Calculated properties

r2SCAN meta-GGA predicts that BaZnGa in Imm2 (on the lattice of SrZnGa) has a room-temperature resistivity of 100.2 uOhm cm.
GGA-PBEsol gives CdSc2ZrO in P4/mmm a room-temperature resistivity of 24.1 uOhm cm.